Q: What does r²SCAN+U give for MnNa5O4 in #31 (T/K = 300)?
A: The phonon thermal conductivity along the a axis is 2.4 W m-1 K-1, the lattice thermal conductivity along [010] is 1.9 W m-1 K-1 and the κL along c is 1.9 W m-1 K-1.

Q: What does r²SCAN+U give for K4MnMo4O15 in P-3 (at 300 K)?
A: The 100 × F_cubic/F_harmonic at classical thermal displacements is 15, the four-phonon scattering as a percentage of all scattering of heat-carrying phonons is 16 and the percentage contribution of tunneling to thermal conductivity is 46.

Task: estimate the r²SCAN + spin-orbit coupling result for holes in double perovskite HoBa2SbO6.
Answer: maximum power factor divided by relaxation time at 300 K 34 ×10¹⁰ W/(m K² s), maximum power factor divided by relaxation time at 600 K 58 ×10¹⁰ W/(m K² s) and maximum power factor divided by relaxation time at 900 K 67 ×10¹⁰ W/(m K² s)

Task: estimate the r²SCAN result for LiZn(CO3)(OH) in Pmn21.
Answer: nearest-neighbour H–O distance 0.98 Å, nearest-neighbour C–O distance 1.28 Å, nearest-neighbour Li–O distance 1.90 Å and nearest-neighbour Zn–O distance 1.95 Å